Simulation summary

r2SCAN meta-GGA gives ZnGa4Al2 [P21/m] an electric field gradient Vzz at Zn of -3.67 ×10²¹ V/m², an EFG asymmetry parameter η at the Zn site of 0.41, a Zn NQCC (absolute value) of 10.8 MHz and a maximum zinc nuclear quadrupole resonance (NQR) frequency of 3.15 MHz.